Computed values

At the PBEsol level, Hf2RuN (space group Immm, no. 71) shows a bulk modulus of 177 GPa. According to HSE06, YLa (space group P-3m1) has an elastic tensor component C44 of 13.11 GPa, a VRH Poisson's ratio of 0.293, a speed of sound (longitudinal, polycrystalline) of 3.154 km s⁻¹, an isotropic aggregate V_S of 1.706 km s⁻¹ and an elastic-constant Debye temperature T_D of 170.8 K. According to HISS, CaPtSn (space group P4/nmm, no. 129) has a density of states N(E) averaged over approximately E_F ± 0.2 eV of 0.443 states/eV per atom. At the HSE06 level, CdNbIr2 (space group P4/mmm, no. 123) shows an elastic tensor component C13 of 156.9 GPa, an elastic tensor component C33 of 271.6 GPa, an elastic tensor component C44 of 85.96 GPa, a VRH Poisson's ratio of 0.327, a speed of sound (longitudinal, polycrystalline) of 4.308 km s⁻¹ and an isotropic aggregate V_S of 2.187 km s⁻¹.